DFT results

compound  case  method  remark  result
metathesis reaction RhCl3 + AlI3 → RhCl2I + AlClI2 in the gas phase  -  ωB97X-D3(BJ)  -  Rh-I distance (new bond in the first product) 2.46 Å; Rh-I Mayer bond order (new bond in the first product) 1.20; Hirshfeld charge on the Rh in the first product 0.39 e
wurtzite GaN doped with 8.33% Gd on the cation sites  (0001) film, biaxial strain ε = -1%, one quasi-random cation arrangement in a Ga44Gd4N48 cell  r²SCAN+rVV10  -  effective coordination number of Ga 4.0; mean bond length of Ga 1.944 Å; effective coordination number of Gd 4.0; mean bond length of Gd 2.217 Å; effective coordination number of N 3.8; mean bond length of N 1.952 Å
polar orthorhombic (Pca21) Hf0.5Zr0.5O2 with La on 12.5% of the cation sites, Ti on 6.25% of the cation sites and compensating vacancies on 3.12% of the O sites  stress-free, one quasi-random Hf13Zr13La4Ti2O62 cell, uniform polarization reversal with oxygen crossing the cation planes, through Pbcm  r²SCAN+rVV10  this method missed its lab check; includes an atom's hop to another site; real films switch at far lower fields  intrinsic coercive field from the path's steepest slope (forward) 20.9 MV/cm; intrinsic coercive field from the path's steepest slope (backward) 39.1 MV/cm
CCHNC/CoSi(100) with mixed Co/Si termination  -  r²SCAN+rVV10//rev-vdW-DF2  the same calculation in rev-vdW-DF2 missed its lab check; the slab's lower magnetic state isn't used  formation energy (against CH4(g), NH3(g) and H2(g)) 5.72 eV